formula, space group, method, density of states at the Fermi energy [per eV per atom]
Y2SnTe, P4/mmm, r2SCAN+rVV10, 0.24
La2Mg3Ni2In, Cm, DFT-r2SCAN, 0.43
Ba3MgGa4, Pmmn, DFT-r2SCAN, 0.37
Sn6In2Ba, Immm, DFT-r2SCAN, 0.43
Al3IrLa2, P63/mmc, DFT-r2SCAN, 0.58
Ga9Ru3Dy2, Cmcm, DFT-r2SCAN, 0.43
SnMnTi, P63/mmc, DFT-r2SCAN, 0.60
Rh2Co5, C2/c, DFT-r2SCAN, 0.81
Ti2NiRh5, Pbam, DFT-r2SCAN, 0.69
ZnRhNb6, I4/mmm, DFT-r2SCAN, 0.72
Ca2PdSi, Amm2, DFT-r2SCAN, 0.54
TiLaSi, P4/nmm, DFT-r2SCAN, 0.50